Simulation summary

At the PET-OMat-S (machine-learned potential) level, WTiO4 (P21/c) shows a volume of 11.6 Å3/atom.
At the PBEsol level, Ti substituting for Sc (site 1 of 2) in Sc3In2N5 (C2/m) (1 in 9) shows a substitutional energy of 1.39 eV.
At the revPBE level, a (100) film of WP (about 11 Å thick) shows a work function of 4.80 eV.
According to PBEsol, ZrPdTe4 (C2/m) has a mass density of 7.447 g/cm³, a mean NN distance of 2.762 Å, an a-axis lattice constant of 14.20 Å, a lattice parameter b of 3.865 Å, a c-axis lattice parameter of 6.276 Å and a lattice parameter β (conventional cell) of 113.6 °.
According to PBEsol, D022 Ni3V (No. 139) has a heat of formation of -0.27 eV atom⁻¹.
According to revPBE, pyrite-type NiS2 (No. 205) has an electronic DOS in a window of about ±0.4 eV centered on the Fermi energy of 0.711 states/eV per atom.
According to PBEsol, neutral Ge_{W} (next to 10 Si) in W4GeSi7 (No. 38) (24-atom cell) has an electronic DOS in a window of about ±0.4 eV centered on the Fermi energy of 0.290 states/eV per atom.
According to PBE, the (11-20) surface of Sn2CGe (P3m1) (3.9 Å film) (remark: doubtful: the gap is so narrow that the bands may be crossed or inverted) has a theoretical energy band gap of 0.06 eV.
At the r2SCAN level, In_{Zn} in CsCl-type ZnLa (1 in 16) shows an a-axis lattice constant of 3.766 Å, an average of the 8 shortest interatomic distances from the doping site of 3.351 Å and a per-atom volume change ΔV/V0 of 1.031 %.
At the revPBE level, a (001) film of NiCoFe (about 12 Å thick (on the ordered crystal's own axes), with Pd for the outermost Fe) shows a magnetic moment of 1.32 μB/atom.
At the PBE+D3(BJ) level, P substituting for S (site 1 of 4) in W3MoS8 (Pmm2) (1 in 16) shows a substitutional energy of 1.83 eV.
At the SCAN level, a sheet of Janus SnSSe (3 layers) (remark: doubtful) shows an ionisation energy of 6.67 eV.
According to PBE, a (010)-oriented surface of BaPSe3 (No. 14) (12.2 Å film) has a mean NN distance of 2.439 Å, a film thickness (nucleus to nucleus) of 12.00 Å and a minimum nearest-neighbour distance of 2.199 Å.
At the rev-vdW-DF2 level, Sb_{Te} (site 3 of 4) in MoWSe2Te2 (No. 156) (1 in 12) shows an a-axis lattice constant of 3.414 Å, a c-axis lattice parameter of 27.08 Å, an average of the 3 shortest interatomic distances from the doping site of 2.790 Å and a per-atom volume change ΔV/V0 of -0.427 %.
At the PBE level, NbTiSi4 (No. 22) shows a heat of formation of -0.56 eV atom⁻¹.
According to PBE+rVV10L, a (110)-oriented surface of CoRuTa2 (No. 123) (8.5 Å film) has an electronic DOS in a window of about ±0.2 eV centered on the Fermi energy of 0.933 states/eV per atom.